First-principles data

| Crystal | Symmetry | Case | Method | Average nearest-neighbor distance around N (CN = 6) [Å] | Average nearest-neighbor distance around C (CN = 6) [Å] |
|---|---|---|---|---|---|
| HfZr2MoC2N2 | Pm | 2 + 2 superlattice | r²SCAN | 2.317 | 2.314 |